Computed values

Q: What does DFT (r2SCAN) give for rhombohedral ThK3SbO6 (space group R-3c, No. 167)?
A: The formation energy is -2.24 eV/atom.

Task: estimate the r²SCAN+rVV10 result for trigonal Mg2BaSb2 (space group P-3m1, No. 164).
Answer: formation energy -0.96 eV/atom

Q: What does r²SCAN+rVV10 give for tetragonal ZnRa2N2 (space group I4/mmm, No. 139)?
A: The formation energy is -0.50 eV/atom.

Task: estimate the DFT (r2SCAN) result for tetragonal Ni3EuNdAs4 (space group P4mm, No. 99).
Answer: formation energy -0.86 eV/atom

Q: What does DFT (PBE) give for Ir2Be (space group I4/mcm)?
A: The formation energy is -0.19 eV/atom.

Task: estimate the DFT (r2SCAN) result for ScBeSi (space group I41md).
Answer: formation energy -0.61 eV/atom

Q: What does DFT (r2SCAN) give for trigonal Bi2HgZr2N (space group P-3m1, No. 164)?
A: The formation energy is -0.76 eV/atom.

Task: estimate the DFT (r2SCAN) result for tetragonal LaBiP2O8 (space group I-4m2, No. 119).
Answer: formation energy -2.65 eV/atom